1. Ni₂CoTiSi₂ (Pmc2₁, orthorhombic), (010)-oriented surface, 6.8 Å film: LDA work function 4.30 eV
2. α-ZrSi (Pnma), W substituting for Zr, 12.5% W: BLYP density of states within about 0.4 eV of the Fermi level 0.391 states/eV per atom
3. rhombohedral Sb, (0001)-oriented surface, 7.4 Å film: PBE surface energy 0.16 J/m2
4. Ge₃N₄, (0001) slab, about 8 Å thick: r2SCAN ionization energy 6.18 eV
5. HfZrTi2Si4 (Pm): r2SCAN density of states within about 0.4 eV of the Fermi level 0.342 states/eV per atom
6. GaAlIn₃P₅ (Cm, monoclinic), (010)-oriented surface, 6.0 Å film: PBEsol electron affinity 4.83 eV
7. Ga3BP4 (R3m): PBE bulk modulus 87 GPa
8. Si₄C₃Ge (P-4m2, tetragonal), neutral carbon on the silicon site (CSi) (next to 2 C), 32-atom cell, from the pure elements: PET-OMat-S (machine-learned potential) formation energy 1.98 eV
9. TiNi, (010) slab, about 10 Å thick: r2SCAN work function 4.35 eV
10. orthorhombic PtSi, (001)-oriented surface, 5.9 Å film: PW91 density of states within about 0.2 eV of the Fermi level 0.521 states/eV per atom
11. V2CO (R-3m), (11-20) surface, 7.3 Å film: LDA calculated band gap 0.00 eV
12. FeMgClI₂Br, 2D sheet: LAK (remark: doubtful) electron affinity 4.77 eV
13. HfZrO4 (Pmmn), (100) surface, 7.1 Å film: SevenNet-l3i5 (machine-learned potential) surface energy 0.89 J/m2
14. Co5PdNi4 (P3m1): SevenNet-l3i5 (machine-learned potential) elastic constant C44 59.17 GPa, Poisson's ratio (Hill average) 0.331
15. Au3AgIn (P3m1), neutral Au vacancy (next to 3 Ag, 6 Au and 2 In), 30-atom cell, from the pure elements: LDA formation energy 0.31 eV
16. PdAs₂ (C2/c, monoclinic), (001)-oriented surface, 5.3 Å film: LDA work function 5.20 eV